## CH3CH2CH2(a) → CH3CHCH2(a) + H(a) on the Si-terminated (10-12) face of NbSi2
harmonic transition-state theory on optB88-vdW//rev-vdW-DF2 results
remark: the same calculation in rev-vdW-DF2 missed its lab check on barriers
base-10 logarithm of the forward reaction rate constant in s⁻¹ at 200 °C: -1.5
base-10 logarithm of the forward reaction rate constant in s⁻¹ at 300 °C: 1.0
base-10 logarithm of the forward reaction rate constant in s⁻¹ at 400 °C: 2.8
log₁₀(k_−1/s⁻¹), reverse step, per site with θ = 1 for each reacting adsorbate, T = 300 °C: 2.9

## initially clean anatase TiO2(101) after adsorption of 0.9 HF/nm², 1.16 nm² slab cell
r²SCAN+rVV10 results
remark: from a provisional projection
average ICOHP of the H-O bonds for added H coordinated to 1 O: -9.36 eV
mean H-O bond order (ICOBI) for added H bonded to 1 O: 0.77